1. SnSi₅ (space group P3m1, No. 156), +2.4% biaxial strain in the (0001) plane: TPSS energy relative to the unstrained cell 13.98 meV/atom, mean in-plane stress, positive in tension 4.024 GPa
2. rocksalt hafnium(IV) carbide (space group Fm-3m, No. 225), -0.8% biaxial strain in the (001) plane: PET-OMat-S (machine-learned potential) energy relative to the unstrained cell 2.792 meV/atom, mean in-plane stress, positive in tension -4.539 GPa
3. LiF (lithium fluoride), -0.8% uniaxial strain along [001]: PET-OMat-S (machine-learned potential) energy relative to the unstrained cell 0.143 meV/atom, uniaxial stress, positive in tension -0.690 GPa
4. Ru₃ThSi₂ (space group P6/mmm, No. 191), +2% biaxial strain in the (11-20) plane: DFT (PBEsol) (remark: doubtful) energy relative to the unstrained cell 14.62 meV/atom
5. CsSnClI2 (space group Pmmm), +0.5% biaxial strain in the (001) plane: SevenNet-0 (machine-learned potential) energy relative to the unstrained cell 0.180 meV/atom, mean in-plane stress, positive in tension 0.129 GPa
6. ordered GeSTe₀.₅Se₀.₅, freestanding sheet, -1.6% biaxial strain in its plane: MACE-MPA-0 (machine-learned potential) energy relative to the unstrained cell 5.853 meV/atom, mean in-plane stress, positive in tension -1.654 N/m
7. BiSbSeTe₂ (space group C2/m, No. 12), +3% biaxial strain in the (100) plane: PBE+D3(BJ) energy relative to the unstrained cell 11.46 meV/atom, mean in-plane stress, positive in tension 1.998 GPa
8. TiSTe, freestanding sheet, +2% biaxial strain in its plane: r2SCAN meta-GGA energy relative to the unstrained cell 5.805 meV/atom, mean in-plane stress, positive in tension 1.532 N/m
9. OsSbS (space group P21/c), +1.5% uniaxial strain along [100]: SevenNet-l3i5 (machine-learned potential) energy relative to the unstrained cell 1.461 meV/atom, uniaxial stress, positive in tension 1.651 GPa
10. PtNiFe₂B₄ (space group Pm, No. 6), -2% biaxial strain in the (001) plane: SevenNet-l3i5 (machine-learned potential) energy relative to the unstrained cell 8.835 meV/atom, mean in-plane stress, positive in tension -8.045 GPa
11. CaMgAsI (space group Pmm2), +1.5% biaxial strain in the (001) plane: MACE-MPA-0 (machine-learned potential) energy relative to the unstrained cell 1.575 meV/atom, mean in-plane stress, positive in tension 0.446 GPa
12. Sn₂CSi₅ (space group Cmm2, No. 35), -1.5% uniaxial strain along [010]: DFT (PBEsol) energy relative to the unstrained cell 1.740 meV/atom, uniaxial stress, positive in tension -1.802 GPa
13. Ti₂NbHfO₈ (space group Cm, No. 8), +1.5% biaxial strain in the (001) plane, other dimensions held: SevenNet-l3i5 (machine-learned potential) energy relative to the unstrained cell 6.447 meV/atom, mean in-plane stress, positive in tension 4.890 GPa
14. Mo₃W₄ (space group Fmmm, No. 69), +0.5% biaxial strain in the (001) plane: EAM (force field) energy relative to the unstrained cell 1.253 meV/atom, mean in-plane stress, positive in tension 2.509 GPa
15. ordered Mg₀.₅Zn₀.₅TiO₃ (space group R3, No. 146), +0.5% biaxial strain in the (0001) plane: DFT (PBE) energy relative to the unstrained cell 0.522 meV/atom, mean in-plane stress, positive in tension 1.920 GPa
16. ordered ZnS₀.₅Se₀.₂₅Te₀.₂₅ (space group P3m1, No. 156), +1.5% uniaxial strain along [0001]: Stillinger-Weber (force field) energy relative to the unstrained cell 1.532 meV/atom, uniaxial stress, positive in tension 1.418 GPa
17. Sn₂PbC₃ (space group P3m1, No. 156), -1% uniaxial strain along [0001]: PBE+D3 energy relative to the unstrained cell 1.311 meV/atom, uniaxial stress, positive in tension -2.469 GPa
18. TlPd₅As (space group P4/mmm, No. 123), +2% uniaxial strain along [100], other dimensions held: PET-OMat-S (machine-learned potential) energy relative to the unstrained cell 3.605 meV/atom, uniaxial stress, positive in tension 3.295 GPa
19. BiAuNa₄S₄ (space group C2/m, No. 12), -3.6% uniaxial strain along [010]: PET-MAD-S 1.6 (machine-learned potential) energy relative to the unstrained cell 7.455 meV/atom, uniaxial stress, positive in tension -2.729 GPa
20. ordered Ba₀.₅Sr₀.₅TiO₃ (space group Fm-3m, No. 225), -1.5% biaxial strain in the (001) plane: MACE-MPA-0+D3(BJ) (machine-learned potential) energy relative to the unstrained cell 6.454 meV/atom, mean in-plane stress, positive in tension -5.706 GPa
21. TaGaCaSrO₆ (space group I-4, No. 82), +2.4% biaxial strain in the (001) plane: MACE-MPA-0 (machine-learned potential) energy relative to the unstrained cell 9.481 meV/atom, mean in-plane stress, positive in tension 4.917 GPa
22. ordered SnS₀.₅Te₀.₅ (space group Cm, No. 8), -1% uniaxial strain along [100]: DFT (PBE) energy relative to the unstrained cell 0.375 meV/atom, uniaxial stress, positive in tension -0.282 GPa
23. ZnSiN₂ (zinc silicon nitride) (space group R3m, No. 160), +2.4% biaxial strain in the (0001) plane: DFT-LDA energy relative to the unstrained cell 15.26 meV/atom, mean in-plane stress, positive in tension 9.600 GPa
24. Ti3C2Ge (space group P63/mmc), -0.8% biaxial strain in the (0001) plane: DFT (PBEsol) energy relative to the unstrained cell 2.619 meV/atom, mean in-plane stress, positive in tension -3.438 GPa